First-principles data

- ZrN(100) (Fm-3m) deposited on HfC(100) (Fm-3m): r2SCAN+rVV10 work of separation 4.28 J m-2, minimum atom–atom distance between film and substrate 2.25 Å, ΔΦ (film relative to the substrate) -1.95 eV
- AlGaAs2(100) (P-4m2) [zincblende (110)]/Ca3SnO(110) (Pm-3m) heterointerface: r2SCAN+rVV10 with HSE06 band edges VBO (film relative to the substrate) -1.44 eV, CBO (film relative to the substrate) 0.0716 eV
- β-In0.5Al0.5GaO3/β-AlGa0.5In0.5O3 heterojunction, pseudomorphic on β-AlGa0.5In0.5O3(001): a dielectric-dependent hybrid with spin–orbit coupling CBO (second layer relative to the first layer) 0.119 eV, calculated energy gap of the first layer 4.76 eV, calculated energy gap of the second layer 5.13 eV
- TmNiSb(100) (F-43m) deposited on SrTiO3(100) (Pm-3m): r2SCAN+rVV10 work of separation 1.76 J m-2, minimum atom–atom distance between film and substrate 1.82 Å, interface dipole -0.0620 eV